compound & symmetry & theory & calculated least direct gap [eV] \\
\hline
RbKPtC2 & P21/m & r2SCAN+rVV10 & 1.16 \\
Li2 Na1 P3 Zn3 & R3m, rhombohedral & HSE06 & 1.99 \\
Ca1 O6 Te1 Zr1 & Pna2$_1$, orthorhombic & HSE06 & 4.92 \\
Ca1 Mg2 Si2 Sr1 & P4/nmm, tetragonal & HSE06 & 0.19 \\